- Ir3VY2 (R-3m), Ta_V, 1 in every 4 substituted: PBEsol near-Fermi-level density of states (DOS, window half-width ≈ 0.4 eV) 0.583 states/eV per atom